Compound & Space group & System & Method & Remark & Result \\
\hline
Ga in place of one Ni atom 1.7 Å below the Ni/Si-terminated NiSi(111) surface & - & axes b < a < c & rev-vdW-DF2 & metastable, as the impurity lies lower away from the site & vertical position of Ga above the clean surface's outermost atoms -1.45 Å; off-center displacement of Ga 0.31 Å; r(Ga–nearest Si) 2.44 Å; r(Ga–nearest Ni) 2.51 Å; q_Bader(Ga) 0.14 e; greatest distance moved by a host atom 0.51 Å \\
α-Al2O3 (0001) (hydroxylated, bridging OH: 15.3 nm⁻²) & - & I atom (no bond to the surface; accepting 3 H bonds from O) of reacted HI (split into I (with no bond to the surface) and H (on O)), adsorbate coverage of 0.73 per nm² & r²SCAN ΔSCF on r²SCAN+rVV10 geometries & its lab check passed, but had no case like this; other products may be lower & I 3d5/2 binding energy (referenced to the vacuum level of the adsorbate-free surface, calibrated to one measured line) 622.66 eV \\
amorphous InGaZnO4 of low density (5.53 g/cm³) & - & In atom (bonded to 6 O; 2.81 Å from the defect) at an O vacancy holding two H (charge +2; as one H on metal and a hydroxyl; the missing O was bonded to 2 In and 2 Zn; nearest metals In at 1.9 Å, In at 2.1 Å, Zn at 2.4 Å, Zn at 3.1 Å and Ga at 3.6 Å) & r2SCAN & not checked against measurements; a learned potential made the glass; without the cell's charged background, about 0.2 eV higher per unit of positive charge; with the core hole its sign may differ & initial-state indium 1s core-electron binding energy minus its mean value in the film without defects 0.27 eV; initial-state In 1s core-level shift (CLS) from the same atom's binding energy in the pristine structure 0.66 eV \\
a-SiO2 slab with 4.1 surface OH per nm² & - & inhibitor layer of pyridine (bound by pyridine → pyridine*), simulation cell cross-section 1.45 nm² & r²SCAN+rVV10 & this method missed its lab check on layers' densities and losses; one more molecule would fit; one patch of a glass that a learned potential made; the slab has a lower form; this layer may not form & coverage-dependent reaction energy per added molecule (1.4 to 2.1 molecules per nm²) -0.77 eV; coverage-dependent reaction energy per added molecule (2.1 to 2.8 molecules per nm²) -0.64 eV \\
reaction Al(CH3CH(CH2)CH3)2(CH2CHCH2)* → Al(CH3CH(CH2)CH3)(CH2CHCH2)* + CH3CH(CH2)CH3* on Al/Rh-terminated RhAl(110) & - & - & r²SCAN+rVV10//rev-vdW-DF2 & the same calculation in rev-vdW-DF2 missed its lab check; a bond is so stretched that an adsorbate may be little more than its pieces; no saddle was found on the path & ΔE_max of the proposed path vs. adsorbed reactant 0.24 eV \\
Mo3Si & Pm-3n & Mo-Si divacancy & r2SCAN & this method missed its lab check on diffusion in compounds & Em 1.93 eV; Ea of diffusion including the defect formation energy, stoichiometric compound at 300 °C 7.12 eV; migration barrier relative to the lowest metastable state along the path 1.82 eV \\
the reaction MoH(Cp)* → Mo(Cp)* + H* on Mo(110) & - & - & rev-vdW-DF2 & this method puts whole depositions too far uphill & reaction energy at infinite separation of the adsorbed species 0.06 eV \\
NH2/NH-terminated β-Si3N4(0001) (6.0 NH2 nm⁻², 6.0 NH nm⁻²) & - & band of the wag of CH2 bonded to C and Si (mixed with the rock of CH3 bonded to C; one mode per cell) at the reacting site after the step N-H* + Si(nPr)Cl3 → N-Si(nPr)Cl2* + HCl, supercell cross-section 1.5 nm² & r²SCAN+rVV10 & such values missed their lab check in r2SCAN+rVV10; the product may have lower forms & harm. freq. 1211 1/cm; harmonic band position after H → D exchange 1007 1/cm \\
polar o-phase (Pca21) HfO2 (010) film with 8 layers of metal ions and vacuum on both sides & - & polar axis ∥ c, uncapped, with in-plane lattice relaxation, areas quoted as cut & one-shot HSE06 on r²SCAN+rVV10 orbitals and geometries & not checked against measurements; the k-mesh can miss a band edge & energy from the valence band maximum to the vacuum level (average of both surfaces) 8.22 eV; Eea averaged over the two sides 2.74 eV; calculated bandgap (counting any surface states) 5.49 eV \\
transition state of the gas-phase reaction Hf(CH3O)3Cp + C6H5OH → Hf(OC6H5)(CH3O)3 + CpH & - & singlet path; second reactant: a molecular model of a phenolic hydroxyl; surface modeled: an oxidised carbon mask, or a resist & ωB97X-D3(BJ) & - & bond-forming H···C distance 1.32 Å; MBO of the forming H–C bond 0.56 \\
(Al, Cl) co-doped rutile TiO2 with 2 Al replacing Ti and 2 Cl replacing O in 8 formula units & - & lowest in energy of the arrangements tried, relaxed to σij = 0, Cm space group, indexed on the ideal rutile cell with a ≤ b & r²SCAN+rVV10 & this method missed its lab check; the cell is polar, so this may be a frozen ferroelectric's response; undoped rutile TiO2 comes out much too soft & soft-mode frequency along the a axis 284 1/cm; ω_soft (E ∥ b) 284 1/cm; c-axis soft-mode frequency 165 1/cm; relative contribution of the soft mode to the lattice dielectric constant along a 0.14; relative weight of the soft mode in the phonon part of the permittivity (E ∥ b) 0.14; soft-mode dielectric strength normalised to the sum over all polar phonons (E ∥ c) 0.24 \\
a shorted capacitor of polar (Pca21) Hf0.5Zr0.5O2 (001) between W(110) electrodes & - & 8 cation planes thick, ordered alloy, bcc W strained to fit the film, abrupt single-domain model, polarization counted from cubic fluorite, with 1/2 O removed and 1/2 N added for each outermost cation at its top interface & RPBE on r²SCAN+rVV10 geometries & not checked against measurements & ferroelectric modulation of the two-interface mean electron barrier (P↑ minus P↓) -0.39 eV; Eup − E_down per unit area 0.09 J m-2 \\
interfacial Ge dangling bond (O₂Ge back-bonds) at the Ge(001)/GeO2 interface, structural model 2 & - & within non-crystalline GeO2, 1.2 Å from interface no. 1 & r2SCAN & one site in one model; shallow levels aren't counted & stable charge state at the Ge VBM 1 e; stable charge state with the Fermi level at the conduction band minimum of Ge -1 e \\
amorphous In-Ga-Zn-O (In:Ga:Zn = 4:2:3) & - & O atom (bonded to 3 In and 1 Zn; 3.35 Å from the defect) at an O vacancy holding one H (charge +1; as H on metal; the missing O was bonded to 1 In, 1 Ga and 2 Zn; nearest metals Zn at 1.8 Å, Zn at 2.1 Å, In at 2.5 Å, Ga at 2.9 Å and Zn at 3.4 Å) & LAK on r²SCAN geometries & such values missed their lab check; a learned potential made the glass; the sign means little, as η is near 1 & C_Q (e²qQ/h) of ¹⁷O 2.10 MHz \\
monolayer WSe2 with an adsorbed Mn_5 cluster & - & non-reacted adsorption configuration & rev-vdW-DF2 & the same calculation in r2SCAN+rVV10 missed its lab check; the program warned about an electronic state; its magnetic state differs between methods & energy of the heaped or upright form less the flat-lying form -1.08 eV \\
the aqueous cleavage of the Si-O bond of SiF3-OSi(OSiH3)3 (a cluster model of SiO2) by HF with H3O⁺ & - & 3 further explicit waters, etchant at 1 mol/L, its parts already together, associative path & ωB97M-V/SMD//B3LYP-D4 & this method missed its lab check & relative electronic energy of intermediate 3 (adduct, separated reactants as zero) -76.3 kJ/mol; electronic energy change from the isolated reactants to the fourth TS (cleavage of the silicon–oxygen bond) -42.7 kJ/mol; product complex (PC) electronic energy relative to infinitely separated reactants -51.2 kJ/mol \\
clean Si(100)-p(2×2) surface with asymmetric dimers & - & Si atom (in C3H9Si; bonded to 3 C, and to Si of the surface) of reacted SiMe3(OH) (split into C3H9Si (on Si) and OH (on Si)), adsorbate coverage of 0.85 per nm² & HSE06 ΔSCF on r²SCAN+rVV10 geometries & its lab check passed, but had no case like this; other products may be lower & Si 2p3/2 binding energy (referenced to the vacuum level of the adsorbate-free surface, calibrated to one measured line) 104.83 eV; Si 2p3/2 binding energy shift relative to the substrate peak 0.54 eV \\
surface decomposition of CH3C(CH)CH2* to CH3C(C)CH2* + H* on the Al termination of RuAl(100) & - & - & rev-vdW-DF2 & - & transition-state C–H bond length for the bond being broken 1.74 Å; transition-state imaginary-mode wavenumber with immobile slab atoms, sign dropped 736 1/cm; net Bader charge of the adsorbate at the transition state -2.70 e; ΔZPE‡ (forward) -0.16 eV \\
process H2O2 + Al(OH)2(SbH2)(H2O) → H2O + Al(OH)2(OSbH2)(H2O) in the aqueous phase & - & undissociated species, c = 1 mol/L, pure H2O as implicit solvent only & ωB97M-V/C-PCM//B3LYP-D4 & checked against only a few measurements & Gibbs free energy of reaction at 25 °C -412.2 kJ/mol \\
gaseous InMeF2 & - & name: difluoro(methyl)indium & ωB97M-V//ωB97X-D3(BJ) & - & cation relaxation energy (E_relaxed − E_neutral geometry) -1.10 eV; energy change of the anion on relaxation from the neutral geometry -1.17 eV \\
gaseous Ir(allyl)(CO) & - & name: (allyl)(carbonyl)iridium & CCSD(T)//ωB97X-D3(BJ) & not checked against measurements & vertical IE 7.76 eV; adiabatic ionization energy 7.57 eV; VEA 1.04 eV; adiabatic electron affinity (AEA) 1.25 eV; negative-ion vertical detachment energy 1.36 eV \\
reaction CH3OH* → CH3* + OH* on Rh(111) precovered with 1.9 acac per nm² & - & 1.57 nm² cell, acac: acetylacetonate & harmonic transition-state theory on RPBE//rev-vdW-DF2 & - & log10 of the forward rate constant in s⁻¹ at 200 °C -7.5; log10 of the forward rate constant in s⁻¹ at 300 °C -3.9; log10 of the forward rate constant in s⁻¹ at 400 °C -1.3; log10(k_rev/s⁻¹) at 300 °C, per site at unit coverages -3.1; log10 of the reactive sticking probability at 300 °C, assuming no blocking by the layer -20.9 \\
La3N6Ta2 & I4/mmm & r2SCAN lattice parameters and atomic positions & r2SCAN & - & average Fermi velocity 6.13 ×10⁵ m/s \\
isolated neutral Al–Co diatomic system & - & lowest state found, referenced to the free atoms & scalar-relativistic r²SCAN & not checked against measurements; r2SCAN's free Co atom has a configuration that isn't the lowest in CCSD(T) & pair potential V(r) at r = 1.4 Å 7.319 eV; pair potential V(r) at r = 1.5 Å 3.910 eV; pair potential V(r) at r = 1.6 Å 1.661 eV; pair potential V(r) at r = 1.8 Å -0.738 eV; pair potential V(r) at r = 2 Å -1.634 eV \\